Computed values

1. TiCl4 adsorbed on Co(0001), with a full layer of H in fcc hollows, coverage 1.19 per nm², intact: r2SCAN+rVV10 shortest nonbonded Cl···Co distance between adsorbate Cl and surface Co 3.83 Å, largest change in Ti-Cl bond length on adsorption 0.006 Å